Computed values

When the reaction ZrCl4* + H* → ZrCl3* + HCl* on Si-terminated ZrSi2(021) (axes c < a < b) is calculated with rev-vdW-DF2 (remark: the saddle is mainly another motion than the bond's breaking), the Zr–Cl distance in the transition state, breaking bond is 2.88 Å, the length of the forming Cl-H bond in the transition state is 1.37 Å, the abs(ν_imag) at the TS, rigid slab is 151 cm⁻¹, the net adsorbate charge at the transition state from Bader analysis is -0.12 e and the change in forward activation energy on including zero-point energy is -0.05 eV.